Computed values

## AlGeRhRu (F4̄3m)
r2SCAN meta-GGA results
volume per atom: 13.4 Å^3/atom

## Au₅InZn₃ (P6₃/mcm)
r2SCAN meta-GGA results
avg. Bader charge (Au): -0.50 e
avg. Bader charge (Zn): 0.62 e
avg. Bader charge (In): 0.65 e

## Pd₉Sb₂Sr (I4₁/amd)
r2SCAN meta-GGA results
avg. Bader charge (Sr): 1.48 e
avg. Bader charge (Pd): -0.30 e
avg. Bader charge (Sb): 0.62 e

## Gd4N2Se3 (C2/m)
r2SCAN meta-GGA results
largest sphere-integrated spin magnetic moment: 6.84 Bohr magnetons

## Ru₆Ta₅V (Immm), 99Ru Mössbauer spectrum
r2SCAN meta-GGA results
mean isomer shift δ with respect to metallic ruthenium: 0.01 mm/s

## PdSc₄Zn₃ (P4/mmm)
r2SCAN meta-GGA results
CIELAB lightness: 73
CIELAB red-green coordinate a*: 3
colour coordinate b*: 5
C*ab: 6

## B₂Ni₂Tb (C2/c)
r2SCAN meta-GGA results
interband ε2 at 3 eV: 11
interband ε2 at 5 eV: 6.6

## Ge₂NdPt₂ (P4/nmm)
r2SCAN meta-GGA results
ħω_p: 4.71 eV
square root of the mean-square Fermi velocity: 5.74 ×10⁵ m/s
figure of merit ρ0λ: 13.5 ×10⁻¹⁶ Ω m²
ωp,min: 2.63 eV
largest principal plasma frequency: 5.46 eV
ρλ product along the best axis: 10.2 ×10⁻¹⁶ Ω m²

## B₂La₃Rh₇ (I4/mmm)
r2SCAN meta-GGA results
volume per atom: 16.9 Å^3/atom

## CeF₈Li₂U (I4̄)
r2SCAN+U results
μ0M: 0.29 T

## Co₂Ir (C2/m)
r2SCAN meta-GGA results
ΔEf: 0.05 eV/atom

## CaF₆FeMn (P4₂nm)
r2SCAN+U results
avg. spin mag. moment per Mn (own + induced): 5 Bohr magnetons
avg. spin mag. moment per Fe (own + induced): 4 Bohr magnetons

## AuRhSn₂ (P3̄m1)
r2SCAN meta-GGA results
B0: 119 GPa

## Br₄Gd₃LaO₄ (Amm2)
HSE06 hybrid DFT results
calculated direct band gap: 5.55 eV

## Al₃Mg₂Ru (P6₃/mmc)
r2SCAN meta-GGA results
avg. Bader charge (Mg): 1.58 e
avg. Bader charge (Ru): -4.45 e
avg. Bader charge (Al): 0.43 e

## AtCdSb (P2₁/m)
r2SCAN+rVV10 results
first-neighbor distance r(Cd–Sb): 2.77 Å
first-neighbor distance r(Cd–At): 2.92 Å

## MgO₂₀Ti₁₁ (Pm)
r2SCAN+U results
E_above_hull: 1 meV atom⁻¹
density ρ: 3.85 g/cm³

## AgF₆K₂Pd (Fm3̄m)
r2SCAN meta-GGA results
number of electrons in occupied 2p states per F atom: 5.7
centroid of the occupied F 2p PDOS (EF = 0): -4.74 eV

## Hf2Zn2Sn (Cmmm)
r2SCAN meta-GGA results
interband ε2 at 3 eV: 16
interband ε2 at 5 eV: 11

## NpRb₃S₆Sr₂ (C2/m)
r2SCAN+rVV10 results
strontium electric field gradient (Vzz): 3.26 ×10²¹ V/m²
Sr quadrupolar asymmetry parameter ηQ: 0.12
Sr NQCC (absolute value): 24.1 MHz
highest ν_NQR(Sr): 4.00 MHz

## Sr3Pd2Ag9 (Immm)
r2SCAN meta-GGA results
volume per atom: 22.0 Å^3/atom

## FrH2AsO4 (Fdd2)
r2SCAN meta-GGA results
DOS effective mass md* of the conduction band: 0.45 mₑ
CB effective density of states at 300 K: 7.5e+18 cm^-3
energy offset of the second conduction band from the first: 2.30 eV
mh: 10 mₑ
valence band DOS mass: 8.0 mₑ
Nv at 300 K: 5.6e+20 cm^-3

## CaCrF₆ (Fm3̄m)
r2SCAN+U results
avg. Bader charge (Ca): 1.73 e
avg. Bader charge (Cr): 2.38 e
avg. Bader charge (F): -0.68 e

## BaCaO₆SeSr (F4̄3m)
r2SCAN meta-GGA results
B0: 127 GPa